Computed values

We ran r²SCAN+SOC on the (010) orthorhombic AsB5P2Sb2 surface (space group Imm2, no. 44) (6.8 Å thin film) and found that its valence band maximum below the vacuum level is 4.9 eV.
We ran DFT-PBEsol on the (101) surface of PdTl2Br2Cl4 (space group I4/mmm) (11.3 Å film) and found that its valence band maximum below the vacuum level is 6.6 eV.
We ran rMS-RPBEl on a 2D slab of monoclinic AsITe (space group P2_1/m, no. 11) (2 monolayers) and found that its valence band maximum below the vacuum level is 5.3 eV.
We ran N12-SX on the (11-20) rhombohedral IrKSe2 surface (space group R-3m, no. 166) (7.7 Å thin film) and found that its valence band maximum below the vacuum level is 3.8 eV.